We ran RPBE on rescaled r2SCAN geometries on the phosphorus interstitial in NiSi (No. 62) (P takes a site of Si and pushes that atom out, under 1 bar each of PH3 and H2, if no compound forms) (remark: not checked against measurements; the lowest interstitial has a host atom off its site, which may take a high barrier to reach; in the undisturbed crystal it would dissolve less, bind to vacancies much more strongly and perhaps move faster) and found that its log10 of the phosphorus solubility (atoms per host atom) at 100 °C is -34.6, its log10 of the phosphorus solubility (atoms per host atom) at 400 °C is -18.8 and its log10 of the phosphorus solubility (atoms per host atom) at 800 °C is -11.3.